[RPBE] (11-20)-oriented rhombohedral CdZnTe2 surface (space group R3m, no. 160), 4.4 Å film: electron affinity = 2.73 eV
[PBE+D3(BJ)] monoclinic TiSn2S6 (space group C2/m, no. 12), free-standing 2D crystal, 2 layers: electron affinity = 5.88 eV
[HSE06] BiIn2SbTe6, free-standing 2D crystal (remark: doubtful): electron affinity = 5.00 eV
[PBE] (11-20)-oriented rhombohedral Al4P3As surface (space group R3m, no. 160), 7.9 Å film: electron affinity = 4.31 eV
[PBE] (11-20)-oriented rhombohedral Al2AsSb surface (space group R3m, no. 160), 10.5 Å film: electron affinity = 4.49 eV
[PBEsol] (010)-oriented monoclinic hafnium(IV) oxide surface, 10.3 Å film: electron affinity = 1.74 eV [experiment: HfO2 (phase not stated): electron affinity 2.7 eV]
[PBEsol] (110)-oriented tetragonal Ba2S3 surface (space group I4_1md, no. 109), 4.3 Å film: electron affinity = 2.63 eV
[HSE06@PBE] zinc-blende InP (space group F-43m), (110) surface, 10.4 Å film: electron affinity = 3.88 eV [experiment: electron affinity 4.38 eV (single crystal, (110) face, photoelectric threshold minus gap)]